compound & space group & system & method & remark & smallest-magnitude principal value of the ¹⁷⁷Hf hyperfine tensor [MHz] & principal component of A(¹⁷⁷Hf) with the second-largest magnitude [MHz] & largest-magnitude principal value of the ¹⁷⁷Hf hyperfine tensor [MHz] \\
\hline
monoclinic HfO2 & P21/c & Lu on Hf's site next to Ti on Hf's site, charge 0, spin 1/2, about C1 symmetry, nucleus: Hf with 7 O at 2.04 to 2.23 Å, 2.23 Å from the atom with the most spin & HSE06 & hardly checked against measurements for such a metal; the isotropic part lacks core polarization & -13.3 & -13.8 & -15.6 \\